Calculated properties

According to LDA on r2SCAN+rVV10 geometries, a vacuum-separated ZrO$_2$ (001) slab containing 6 cation planes and constructed from the antipolar orthorhombic structure (space group Pbca) (indexed on a 10.1 × 5.3 × 5.1 Å cell, bare, doped with 2 Gd for Zr and 1 O vacancy per 53 Å² cell, dopants in the middle layers) (remark: not checked against measurements; the doped film is only metastable; includes a rearrangement of a face) has a solution energy (taking up bixbyite Gd2O3 and giving off monoclinic ZrO2) of 0.263 eV per Gd and a magnitude of the change on doping in the vacuum-level step of 0.39 eV.
At the r²SCAN level, a Ga atom (bonded to 5 O; 3.29 Å from the defect) at an O vacancy holding one H (charge -1; as H on metal; the missing O was bonded to 2 Ga and 1 Zn; nearest metals Ga at 1.7 Å, Zn at 2.0 Å, Ga at 2.5 Å, Zn at 3.0 Å and Ga at 3.1 Å) in amorphous Ga-Zn oxide (Ga:Zn = 2:1) (remark: not checked against measurements; a learned potential made the glass; metals trap two of the electrons; without the cell's charged background, about 0.2 eV higher per unit of positive charge; with the core hole its sign may differ) shows an initial-state Ga 1s binding-energy shift (relative to its element's mean in the defect-free film) of -0.11 eV and an initial-state Ga 1s binding-energy shift (relative to the same atom without the defect) of -0.21 eV.
According to r²SCAN, an O atom (bonded to 1 Ga and 2 Zn; 2.62 Å from the defect) at interstitial H (charge -1; as H on metal; nearest metals Ga at 1.7 Å, Zn at 1.7 Å, Ga at 2.6 Å, Zn at 2.9 Å and Zn at 3.3 Å) in amorphous Ga-Zn oxide (Ga:Zn = 1:2) (remark: not checked against measurements; a learned potential made the glass; usually not the lowest form at this charge; without the cell's charged background, about 0.2 eV higher per unit of positive charge; with the core hole its sign may differ) has an initial-state O 1s binding-energy shift (relative to its element's mean in the defect-free film) of -0.25 eV and an initial-state O 1s binding-energy shift (relative to the same atom without the defect) of -0.05 eV.
At the HSE06+rVV10 on r2SCAN+rVV10 geometries level, Pb adatom on a free-standing 1H-WSe$_2$ monolayer with two neighbouring V_Se2 column vacancies, top and bottom Se missing in each (remark: the same calculation in r2SCAN+rVV10 missed its lab check) shows a binding energy (at its deepest site, against the free atom, positive if bound) of 3.81 eV, an energy relative to the free atom (at the transition state for passing through) of -1.94 eV, an energy relative to an adatom on the pristine sheet (at its deepest site) of -2.86 eV and an energy relative to an adatom on the pristine sheet (at the transition state for passing through) of -1.00 eV.
According to r2SCAN+rVV10, the etch reaction LiF(s) + N2H4(g) → LiF(N2H4)(g) of bulk LiF in Fm-3m has an overall reaction energy per atom removed of 1.97 eV.
At the RPBE//rev-vdW-DF2 level, *SiH(CH$_3$)$_3$ → *Si(CH$_3$)$_3$ + *H on Mo(110) predosed with oxygen to 10.7 atoms nm⁻² (1.12 nm² cell) (remark: the layer has a lower arrangement that the search missed; the barrier may be too high, as the path starts above the reactants' lowest state; the saddle has no imaginary mode on a rigid slab; the clean surface's value is doubtful; it binds differently on the clean surface) shows an energy of the transition state less that on the clean surface, both relative to the gas of 0.41 eV.
According to HSE06 on r2SCAN geometries, an In atom (neighbours O at 2.10, 2.11, 2.15 and 2.19 Å; H at 1.90 Å; nearest metal Zn at 3.22 Å; 1.9 Å from the defect) at an O vacancy holding two H (charge +2; as one H on metal and a hydroxyl; the missing O was bonded to 3 In and 1 Zn; nearest metals In at 2.2 Å, In at 2.4 Å, Zn at 2.5 Å, In at 3.1 Å and In at 3.2 Å) in amorphous In-Ga-Zn-O (In:Ga:Zn = 1:3:6) (remark: such values missed their lab check, which had only other elements; a learned potential made the glass; the sign means little, as η is near 1) has a quadrupole coupling C_Q of ¹¹⁵In of -172 MHz and a field-gradient asymmetry η of 0.85.
According to r2SCAN+rVV10, a tetragonal P4mm BaTiO$_3$(001) ferroelectric capacitor with Pt(001) electrodes under short-circuit boundary conditions (17 cation planes thick, ending in TiO2, fcc Pt strained to fit the film, abrupt single-domain model, with Nb in place of all the outermost cations at its top interface, polarized toward the top interface, reached by spontaneous reversal from the opposite polarity, planes counted from the interface that the polarization points away from) (remark: not checked against measurements) has a mean cation Bader charge in cation plane 1 of 2.18 e, a mean cation Bader charge in cation plane 2 of 1.57 e, a mean cation Bader charge in cation plane 3 of 2.28 e, a mean cation Bader charge in cation plane 4 of 1.56 e, a mean cation Bader charge in cation plane 5 of 2.28 e and a mean cation Bader charge in cation plane 6 of 1.56 e.
According to HSE, a vacancy on the zinc sublattice in zinc-blende ZnS in F$\bar{4}$3m (net spin 1 μB at charge +1 and 0 μB at charge 0) (remark: from an extrapolated curve; such barriers missed their lab check, and real ones can be far lower) has a classical capture barrier from the configuration-coordinate curves (hole capture at charge 0) of 0.02 eV and a Marcus capture barrier (hole capture at charge 0) of 0.03 eV.
According to r2SCAN on HSE06 geometries, copper incorporated on the silicon sublattice in 3C-SiC (3C polytype, charge 0, spin 3/2, about Td symmetry, nucleus: Cu with 4 C at 2.01 Å, part of the defect and with the most spin) has a net spin on the atom (in its Voronoi cell) of 0.685 electrons.
At the optB86b-vdW on r2SCAN geometries level, dissolved Pt in VN in P-6m2 (rich limits set by the pure elements or spontaneous vacancies, ignoring other compounds) (remark: the same calculation in r2SCAN missed its lab check; may not be converged with the cell's size; this route is in doubt) shows an equilibrium activation energy of diffusion by N vacancies, from its most stable site (V-rich) of 4.60 eV and an equilibrium activation energy of diffusion by N vacancies, from its most stable site (N-rich) of 12.80 eV.
At the optB88-vdW//rev-vdW-DF2 level, the splitting of adsorbed SiH$_2$I$_2$ into adsorbed SiHI$_2$ and one hydrogen adatom on Si-terminated Mo$_3$Si(110) with silicon predeposited at an areal density of 8.9 atoms/nm² (1.35 nm² cell) (remark: the same calculation in rev-vdW-DF2 missed its lab check on clean surfaces' barriers; DFT didn't follow the whole path) shows an activation barrier from the adsorbed reactant of 0.26 eV and an energy of the transition state relative to the gas-phase reactant of -0.50 eV.
According to rev-vdW-DF2, solid Ni(thd)2(phen) (molecular crystal, space group P-1, 2 formula units per primitive cell, an ordered model of a disordered crystal) has a mean Ni-O bond length of 2.023 Å, a mean Ni-N bond length of 2.044 Å, a shortest intermolecular O-H contact of 2.28 Å, a shortest intermolecular C-H contact of 2.59 Å, a shortest intermolecular C-C contact of 3.24 Å and a shortest intermolecular Ni-C contact of 4.33 Å.
According to r²SCAN, W-for-Mo substitution at the CSL interface of tetragonal MoSi$_2$(110) and TiN(111) (Ti-terminated) (substituting on the most open Mo site, one solute atom per 0.71 nm², matched at 4:9 surface cells, rotated by 0.1°, TiN strained by 0.9% and 0.6%) (remark: not checked against measurements; an idealized interface, with no sites tried inside the TiN) has a segregation energy from a substitutional site in bulk MoSi2 (negative if bound) of 0.10 eV.
According to HISS, H interstitial in 3:1:2 (In:Hf:Zn) amorphous In-Hf-Zn oxide (145-atom sample no. 3) (remark: a learned potential made the glass; not checked against measurements) has a transition level below conduction band (+1/-1, between each charge's most stable site, counting only the hydride at -1) of -0.34 eV and a transition level below conduction band (+1/-1, between each charge's most stable site) of 0.00 eV.
According to r²SCAN, titanium-vacancy-assisted migration of titanium-site iron in Ti$_2$CN in I4$_1$/amd (an ordered alloy) (remark: this method missed its lab check; diffusion in real samples may be far faster) has an activation energy of diffusion with equilibrium vacancies (against bulk Ti) of 9.39 eV.
According to HSE06-D3(BJ)//r2SCAN+rVV10 with a ωB97M-V cluster correction, the etch step (*NH)SiF2(CH3) + HCl(g) → *NH2 + SiClF2(CH3)(g) (HCl breaking the last Si-N back bond) on hydroxylated α-cristobalite SiO$_2$(101) (4.9 OH/nm², single silanols) (1.63 nm² cell) (remark: r2SCAN+rVV10 missed its lab check on barriers; a higher saddle may lie on the way; the saddle covers only a later part of the step) has an activation barrier (from the adsorbed state) of 0.43 eV, a transition-state energy (relative to the separated reactants) of 0.14 eV and an overall barrier (largest rise from any state to a later one, desorption included) of 0.51 eV.
At the binary-encounter-Bethe (BEB) theory on G0W0 levels//ωB97X-D3(BJ) level, gaseous HfCp2(OMe) (name: bis(cyclopentadienyl)(methoxo)hafnium) (remark: not checked against measurements) shows a total electron-impact ionization cross section at 50 eV of 33.7 Å², a total electron-impact ionization cross section at 70 eV of 35.2 Å², a total electron-impact ionization cross section at 100 eV of 33.9 Å², a total electron-impact ionization cross section at 200 eV of 26.6 Å², a total electron-impact ionization cross section at 500 eV of 15.5 Å² and a total electron-impact ionization cross section at 1000 eV of 9.37 Å².
At the HSE06 on r2SCAN geometries level, an O atom (bonded to 1 In, 1 Ga and 2 Zn; 3.34 Å from the defect) at an O vacancy (charge +2; the missing O was bonded to 1 Ga and 3 Zn; nearest metals Zn at 2.2 Å, Ga at 2.2 Å, Zn at 2.2 Å, Zn at 2.6 Å and Ga at 3.2 Å) in amorphous In-Ga-Zn-O (In:Ga:Zn = 2:1:3) (remark: such values missed their lab check; a learned potential made the glass; includes a lasting rearrangement of the glass) shows a quadrupole coupling C_Q of ¹⁷O of -1.92 MHz.
According to RPBE, diffusion of the interstitial H along the coincidence interface of C54 TiSi2(001) with Ta-terminated WC-type TaN(0001) (matched at 7:19 surface cells, rotated by 4.2°, TaN strained by -1.2% and -1.8%, with a the shortest axis and c the longest) (remark: the same calculation in r2SCAN missed its lab check; an idealized interface; not relaxed in its magnetic state) has a migration barrier (along [110]) of 0.72 eV, a migration barrier (in the plane, perpendicular to [110]) of 0.72 eV, a migration barrier in the easiest direction minus the bulk's of 0.33 eV and a migration barrier in the easiest direction minus the bulk's, plus the segregation energy of -0.31 eV.
According to HSE06 ΔSCF on r2SCAN+rVV10 geometries, a C atom (in C6H19AlN3; bonded to 3 H and N; one of 6 alike) of reacted Al(NMe2)3 (turned into C6H19AlN3 (with H from the slab, on Hf and O)) on amorphous HfO2 with 6.7 OH per nm² (coverage 0.84 per nm²) (remark: its lab check passed, but had no case like this; one small patch, and a learned potential made the glass; other products may be lower) has a core-level C 1s binding energy (from the vacuum level of the adsorbate-free surface, calibrated to one measured line) of 291.00 eV.
At the r2SCAN-D4//ωB97X-D3(BJ) level, the gas-phase dissociation Zr(OMe)4(NCMe) → Zr(OMe)3(NCMe) + OCH3 (NCMe: acetonitrile) (remark: not checked against measurements) shows a bond dissociation energy at 0 K of 3.81 eV.
At the ωB97M-V/C-PCM//B3LYP-D4 level, the aqueous cleavage of the W-O bond of WO2(OH)-OWO2OH (a cluster model of WO3) by F⁻ (4 further explicit waters, etchant at 1 mol/L, a path on which the metal first binds the new group) (remark: this method missed its lab check; the change with temperature is unreliable; the metal has fewer neighbors than in many solids, so may react far more easily than its film; the metal may hold too few waters; ωB97M-V's barriers on metals are below measured ones; forms with a further bridge, which can be much lower, were left out) shows a log10 of the Eyring rate per bond in s⁻¹ (80 °C, 1 mol/L of etchant) of 4.5.
At the PBEsol on HSE06 geometries level, Al on Ga's site next to Ca on Ga's site in wurtzite GaN in P63mc (charge 0, spin 1/2, about C1 symmetry, nucleus: Ga with 4 N at 1.92 to 1.96 Å, 1.96 Å from the atom with the most spin) (remark: the isotropic part lacks core polarization) shows an isotropic ⁶⁹Ga hyperfine coupling a of -56.9 MHz and an axial ⁶⁹Ga hyperfine coupling b (A∥ = a + 2b) of 2.45 MHz.
At the detailed balance with unit sticking on r2SCAN+rVV10//rev-vdW-DF2 level, HfBr$_4$ on Hf/N-terminated HfN(100) (remark: the same calculation in rev-vdW-DF2 missed its lab check on binding energies) shows a log10 of the desorption rate constant in s⁻¹ (200 °C) of -35.9, a log10 of the desorption rate constant in s⁻¹ (300 °C) of -26.5 and a log10 of the desorption rate constant in s⁻¹ (400 °C) of -19.9.
At the r2SCAN ΔSCF level, a Ga atom (neighbours O at 1.81, 1.87 and 1.89 Å; H at 1.61 Å; nearest metal Zn at 3.01 Å; 1.61 Å from the defect) at an O vacancy holding one H (charge +1; as H on metal; the missing O was bonded to 2 In, 1 Ga and 1 Zn; nearest metals Ga at 2.1 Å, In at 2.2 Å, Zn at 2.3 Å, In at 2.9 Å and Ga at 3.5 Å) in amorphous In-Ga-Zn-O (In:Ga:Zn = 2:3:1) (remark: not checked against measurements; a learned potential made the glass; without the cell's charged background, about 0.2 eV higher per unit of positive charge) shows a core-level Ga 2p binding-energy shift (relative to its element's mean in the defect-free film) of -0.56 eV.
At the RPBE//rev-vdW-DF2 level, scission of surface-bound Rh(CH$_2$CHCH$_2$)(CO)$_2$ into surface-bound Rh(CO)$_2$ and CH$_2$CHCH$_2$ on Rh(211) predosed with O to 7.5 atoms/nm² (1.07 nm² cell) (remark: the layer rearranges into a higher form than its reference, and a lower one may exist; the top lies below the separated reactants or products) shows an activation barrier from the adsorbed reactant of -0.04 eV and an energy of the transition state relative to the gas-phase reactant of -0.24 eV.
According to dielectric-dependent r2SCAN hybrid on r2SCAN geometries, Cr on Ga's site at the Ga core of the Lomer edge dislocation in GaAs in F-43m (Burgers vector 1/2⟨110⟩, line along ⟨110⟩, glide plane (001), core structure: 5/7 ring, one defect per 16.0 Å of line) (remark: the same calculation in r2SCAN missed its lab check in Si; may be much too strong, as the cell's other dislocations add to the shear; the crystal between the cell's cores is strongly sheared) has a binding energy to the dislocation (positive if they attract, Fermi level 47% of the way up the gap, charge 0 at the core and -1 in the bulk) of 0.78 eV.
According to r²SCAN, Ba on Al's site in InAl3P4 in P-43m (an ordered alloy) has a Bader charge of the Ba atom (defect charge +2) of 1.39 e and a Bader charge of the Ba atom (defect charge -1) of 1.31 e.
According to HISS, a Sb-substituted Ge dangling-bond site (two Ge and one O back-bonds) near the HfO$_2$/Ge(001) interface (0.3 Å into the Ge from interface 2, the lower (001) face of Ge against HfO2) (remark: one site in one model; the same calculation in HSE06 missed its lab check) has a transition level above valence band of Ge (0/-1) of 0.93 eV.
According to DD-PBE0 on HSE06 geometries, a nitrogen-vacancy complex ($\mathrm{V_{Ge}}$–$\mathrm{N_{Ge}}$) in diamond-cubic Ge (at the measured lattice, charge -2, spin 1/2, about Cs symmetry) (remark: probably depends on the cell's size; sensitive to the k-mesh) has a net spin on all the Ge atoms of 0.99 electrons and a net spin on all the N atoms of 0.01 electrons.
At the r2SCAN with half a core hole level, a random O atom in amorphous In-Ga-Zn-O (In:Ga:Zn = 1:1:2) (defect-free) (remark: such values missed their lab check; a learned potential made the glass) shows a centroid of the O K-edge absorption (over 528 to 548 eV, with 1 eV broadening, calibrated to ZnO's measured peak, mean over the 3 sites where it's bonded to 3 In and 1 Zn) of 538.60 eV, a centroid of the O K-edge absorption (over 528 to 548 eV, with 1 eV broadening, calibrated to ZnO's measured peak, mean over the 7 sites where it's bonded to 1 In, 1 Ga and 1 Zn) of 538.86 eV, a centroid of the O K-edge absorption (over 528 to 548 eV, with 1 eV broadening, calibrated to ZnO's measured peak, mean over the 6 sites where it's bonded to 1 In, 1 Ga and 2 Zn) of 538.88 eV, a centroid of the O K-edge absorption (over 528 to 548 eV, with 1 eV broadening, calibrated to ZnO's measured peak, mean over the 3 sites where it's bonded to 1 In and 2 Zn) of 538.54 eV, a centroid of the O K-edge absorption (over 528 to 548 eV, with 1 eV broadening, calibrated to ZnO's measured peak, mean over the 9 sites where it's bonded to 1 In and 3 Zn) of 538.85 eV and a centroid of the O K-edge absorption (over 528 to 548 eV, with 1 eV broadening, calibrated to ZnO's measured peak, mean over the 3 sites where it's bonded to 4 Zn) of 538.73 eV.